Rb4Mg3H10 (Cmce), magnesium monovacancy, Wyckoff position 4a at (0, 0, 0), chemical potentials set by the host's decomposition phases by r2SCAN with HSE06 band edges → formation energy for EF in the middle of the band gap 2.26 eV
monoclinic Ga2O3, iron-for-gallium substitution, 4i, frac. coords. 0.34 0 0.19, growth conditions minimizing the defect's E_form by r2SCAN with HSE06 band edges → formation energy for EF in the middle of the band gap 0.33 eV
ordered Ga0.875Al0.125Sb (F-43m), antimony-on-gallium antisite, 4a site (0, 0, 0), most favorable growth conditions for the defect by r2SCAN+rVV10 with HSE06 band edges (remark: further charges may be stable) → formation energy for EF in the middle of the band gap 1.52 eV
Ra2SrSe3 (P-3m1), radium-on-strontium antisite, in the growth limit that most favours this defect by r2SCAN+rVV10 with HSE06 band edges → formation energy for EF in the middle of the band gap 0.04 eV
BaThBr6 (Pmma), thorium-on-barium antisite, in the growth limit that most favours this defect by r2SCAN+rVV10 with HSE06 band edges (remark: further charges may be stable) → formation energy for EF in the middle of the band gap -2.43 eV
Mg3ZnO4 (Cm), interstitial Mg, in the growth that favours it most by r2SCAN with HSE06 band edges (remark: further charges may be stable) → formation energy for EF in the middle of the band gap 2.32 eV
rhombohedral perovskite LaAlO3, samarium-for-lanthanum substitution, in the growth limit that most favours this defect by r2SCAN with HSE06 band edges → formation energy for EF in the middle of the band gap 0.21 eV
ordered Sr0.5Ca0.5F2 (R-3m), lithium-for-strontium substitution, in the growth limit that most favours this defect by r2SCAN with HSE06 band edges (remark: further charges may be stable) → formation energy for EF in the middle of the band gap -0.77 eV
PtIn6Ge2O9 (Fm-3m), germanium self-interstitial, in the growth limit that most favours this defect by r2SCAN with HSE06 band edges (remark: further charges may be stable) → formation energy for EF in the middle of the band gap 4.57 eV
Ti2FePtSb2 (I-42d), Te on Sb's site, in the growth that favours it most by r2SCAN with HSE06 band edges (remark: further charges may be stable) → formation energy for EF in the middle of the band gap 0.67 eV
ordered Hg0.25Cd0.75Se (P-43m), selenium-on-cadmium antisite, in the growth limit that most favours this defect by r2SCAN+rVV10 with HSE06 band edges → formation energy for EF in the middle of the band gap 1.50 eV
Li8Ta2O9 (P-1), Mg on Li's site, site 2i at 0.29 0.63 0.05, in the growth that favours it most by r2SCAN with HSE06 band edges (remark: further charges may be stable) → formation energy for EF in the middle of the band gap -1.20 eV
Er2Ge2O7 (P41212), Er on Ge's site, in the growth that favours it most by r2SCAN with HSE06 band edges (remark: further charges may be stable) → formation energy for EF in the middle of the band gap 1.88 eV
Rb2Pd3Se4 (Fddd), palladium self-interstitial, in the growth limit that most favours this defect by r2SCAN+rVV10 with HSE06 band edges (remark: further charges may be stable) → formation energy for EF in the middle of the band gap 0.79 eV
Sr2MgSb2 (Cmc21), oxygen-for-antimony substitution, 4a site (0, 0.17, 0.74), most favorable growth conditions for the defect by r2SCAN+rVV10 with HSE06 band edges → formation energy for EF in the middle of the band gap 2.14 eV
K2AgSb3O9 (Pn-3), oxygen self-interstitial, in the growth limit that most favours this defect by r2SCAN with HSE06 band edges (remark: further charges may be stable) → formation energy for EF in the middle of the band gap 2.72 eV
CuScHfSe4 (Imma), nitrogen-for-selenium substitution, lattice site 8h, frac. coords 0 0.01 0.25, in the growth limit where the defect forms most readily by r2SCAN with HSE06 band edges → formation energy for EF in the middle of the band gap 1.18 eV
SrCa3Hf4O12 (Pm), La on Sr's site, in the growth that favours it most by r2SCAN with HSE06 band edges (remark: further charges may be stable) → formation energy for EF in the middle of the band gap -1.83 eV
Ba2BN2F (Pnma), nitrogen-on-fluorine antisite, in the growth limit that most favours this defect by r2SCAN with HSE06 band edges → formation energy for EF in the middle of the band gap 2.50 eV
BaMgTe2O7 (Ama2), nitrogen-for-oxygen substitution, 4b position, fractional coordinates 0.25, 0.49, 0.96, optimal growth conditions for forming the defect by r2SCAN with HSE06 band edges → formation energy for EF in the middle of the band gap 4.05 eV
Ca4GeN4 (P21/c), N on Ge's site, in the growth that favours it most by r2SCAN with HSE06 band edges → formation energy for EF in the middle of the band gap 3.91 eV
ordered Mg0.5Zn0.5Se (I-42d), hydrogen at an interstitial site, in the growth limit that most favours this defect by r2SCAN+rVV10 with HSE06 band edges → formation energy for EF in the middle of the band gap 1.98 eV
beta-K2CO3 (C2/c), chlorine-for-oxygen substitution, 8f (0.17, 0.4, 0.69), growth conditions giving the lowest defect formation energy by r2SCAN with HSE06 band edges → formation energy for EF in the middle of the band gap 3.15 eV
CsSbH2Cl8 (P-1), molybdenum-for-antimony substitution, assuming phase equilibrium with the bulk decomposition products by r2SCAN+rVV10 with HSE06 band edges → formation energy for EF in the middle of the band gap -0.02 eV
Rb2Hg3S4 (Ibam), mercury self-interstitial, in the growth limit that most favours this defect by r2SCAN+rVV10 with HSE06 band edges (remark: further charges may be stable) → formation energy for EF in the middle of the band gap 1.68 eV
layered perovskite Ca3Ti2O7, oxygen self-interstitial, in the growth limit that most favours this defect by r2SCAN with HSE06 band edges → formation energy for EF in the middle of the band gap 1.73 eV
WMoS4 (P-3m1), Yb on W's site, in the growth that favours it most by r2SCAN+rVV10 with HSE06 band edges (remark: further charges may be stable) → formation energy for EF in the middle of the band gap 3.61 eV
Mg4CdS5 (I-4m2), interstitial H, in the growth that favours it most by r2SCAN with HSE06 band edges → formation energy for EF in the middle of the band gap 1.70 eV
CsPrS2 (R-3m), Ba on Cs's site, in the growth that favours it most by r2SCAN+rVV10 with HSE06 band edges (remark: further charges may be stable) → formation energy for EF in the middle of the band gap -0.55 eV
defect spinel Zn2Ti3O8, lithium-for-zinc substitution, in the growth limit that most favours this defect by r2SCAN with HSE06 band edges → formation energy for EF in the middle of the band gap 0.64 eV
SnPO3F (P21/c), chlorine-for-oxygen substitution, Wyck. 4e, frac. coords 0.24 0.58 0.98, defect's lowest-energy growth limit by r2SCAN+rVV10 with HSE06 band edges → formation energy for EF in the middle of the band gap 1.74 eV
BiRuSe (P21/c), arsenic-for-selenium substitution, in the growth limit that most favours this defect by r2SCAN with HSE06 band edges → formation energy for EF in the middle of the band gap 0.30 eV